With HSE06, we obtain for Ga substituting for Se (4-fold site) in Bi2Se3O10 (C2/c) (1 in 6) a theoretical widest DOS gap near the Fermi level E<sub>F</sub> of 3.561 eV and a theoretical HOMO-LUMO gap of 0.000 eV.